formula	case	method	remark	surface density of contacts between the film's Hf and the electrode's Ru [per nm²]	shortest Hf(film)–Ru(electrode) distance [angstrom]	average Hf(film)–Ru(electrode) contact distance [angstrom]
polar Pca2_1 HfO2(111) slab between the (0001) faces of two ruthenium electrodes shorted together	6 cation planes thick, hcp Ru strained to fit the film, abrupt single-domain model, polarization counted from cubic fluorite, with 1/2 N added for each outermost cation at its top interface, polarized away from the top interface, at the interface that the polarization points away from	r2SCAN+rVV10	not checked against measurements	26.7	3.06	3.52
short-circuited RuO2(100)/Hf0.5Zr0.5O2(001)/RuO2(100) capacitor with a polar Pca2_1 film and O-terminated electrodes	8 cation planes thick, ordered alloy, rutile RuO2 strained to fit the film, abrupt single-domain model, polarization counted from cubic fluorite, with 1/2 O removed and 1/2 F added for each outermost cation at its top interface, polarized toward the top interface, at the interface that the polarization points away from	r2SCAN+rVV10	not checked against measurements; an electrode reconstructed; the film reconstructed here	6.3	3.06	3.21